DFT results

With ωB97X-D3(BJ), we obtain for gaseous RuF4 (name: ruthenium tetrafluoride) a distance from the ruthenium centre to a ligand fluorine atom of 1.836 angstrom, a smallest F–Ru–F bond angle of 91 degrees and a maximum F-Ru-F angle of 162 degrees.
Calculations on Ag at the Σ11 (113)[1-10] STGB in fcc Cu (1.18 at/nm² of solute) with PBEsol (remark: the same calculation in r2SCAN missed its lab check) yield a minimum segregation energy over all sites, relative to the most stable bulk Cu site (negative if bound) of -0.25 eV.
With HSE06, we obtain for a substitutional Mn atom in carbon (C) in Fd-3m a closest manganese–carbon distance, charge state +1 of 1.75 angstrom, a magnitude of the Mn displacement from its lattice site for defect charge +1 of 0.04 angstrom, a closest manganese–carbon distance, charge state 0 of 1.74 angstrom, a magnitude of the Mn displacement from its lattice site for defect charge 0 of 0.03 angstrom, a closest manganese–carbon distance, charge state -1 of 1.74 angstrom and a magnitude of the Mn displacement from its lattice site for defect charge -1 of 0.01 angstrom.
With r2SCAN+rVV10, we obtain for a free-standing (010) slab of polar orthorhombic (Pca21) ZrO2 with 4 cation layers (bare slab, in-plane cell relaxed, areas taken before relaxation, polar axis [001]) (remark: not checked against measurements; the k-mesh can miss a band edge) a bulk-referenced electron affinity (average of the two surfaces) of 3.42 eV.
Calculations on the reaction HfCp(NMe2)3 → C11H22HfN3* + H* (by C-H scission; HfCp(NMe2)3 = (cyclopentadienyl)tris(dimethylamido)hafnium) at a full inhibitor layer of 1,2,4-triazole (bound by triazole → C2H3N3*; 3.8 per nm²), less one molecule per cell, on clean Ru(0001) surface (supercell area 1.57 nm², p_gas = 10 Pa) with transition-state theory on rev-vdW-DF2//r2SCAN+rVV10 (remark: not checked against measurements; assumes that the H is carried off; with estimated vibrations) yield a log10 of the site-normalized net reaction rate in s⁻¹ at 150 °C, with competing channels neglected of -3.9, a log10 of the site-normalized net reaction rate in s⁻¹ at 250 °C, with competing channels neglected of -4.5 and a log10 of the site-normalized net reaction rate in s⁻¹ at 350 °C, with competing channels neglected of -4.8.
With HSE06 on r2SCAN geometries, we obtain for an In atom (bonded to 5 O; 2.64 Å from the defect) at interstitial H (charge +1; as a hydroxyl; nearest metals Zn at 2.5 Å, Zn at 2.5 Å, Zn at 2.5 Å, In at 2.6 Å and In at 2.7 Å) in In-Ga-Zn oxide (amorphous, 2:1:2 metal atomic ratio) (remark: such values missed their lab check, which had only other elements; a learned potential made the glass; the structure isn't a minimum in HSE06) a ¹¹⁵In NMR quadrupolar coupling parameter C_Q of 263 MHz.
Calculations on Co_Ga in cubic GaP with r2SCAN yield a Bader charge on Co for defect charge state q = +2 of 0.36 e, a Bader charge on Co for defect charge state q = 0 of 0.56 e, a Bader charge on Co for defect charge state q = -1 of 0.59 e and a Bader charge on Co for defect charge state q = -2 of 0.40 e.
With rev-vdW-DF2, we obtain for Al(acac)(CH3)2 fragment (acac = acetylacetonate) on the Al/Sc-terminated Al3Sc(111) surface (acac: acetylacetonate) a change in zero-point energy upon adsorption of -0.05 eV, a q_ads (Bader) of -2.05 e, an adsorbate-induced work function change, one adsorbate per 2.03 nm² of -0.33 eV and a highest unscaled harmonic adsorbate frequency ω_max of 3070 cm⁻¹.